We ran DFT (LDA) on Co2CrGe (P4/mmm, no. 123) ((110) plane strained biaxially by +1.6%) and found that its density of states within about 0.2 eV of the Fermi energy is 0.579 states/eV per atom, its mean Fermi speed is 2.141 10⁵ m/s, its spin polarisation near the Fermi level is 79.91 % and its maximum local spin moment is 2.180 Bohr magnetons.
When LaLuO9Y4 (Cm, no. 8) is calculated with DFT-PBEsol, the E_f is -3.60 eV per atom.